{"compound": "Nb2CN", "space_group": "P-6m2", "method": "r2SCAN+rVV10", "ρ [g/cm³]": 7.90, "cohesive energy Ec [eV per atom]": 7.34, "DOS(EF) [per eV per atom]": 0.493}
{"compound": "Pd3AuTl2Se", "space_group": "R-3m", "method": "r2SCAN+rVV10", "magnetization M [μB/atom]": 0.00}
{"compound": "caesium dibromochloride", "space_group": "P2/m", "method": "r2SCAN+rVV10", "mean atomic volume [A^3/atom]": 36.4}
{"compound": "LiPd4H5", "space_group": "I4/m", "method": "r²SCAN", "ρ [g/cm³]": 8.51, "decomposition energy (negative if stable) [meV atom⁻¹]": 24, "cohesive energy Ec [eV per atom]": 3.16, "DOS(EF) [per eV per atom]": 0.19}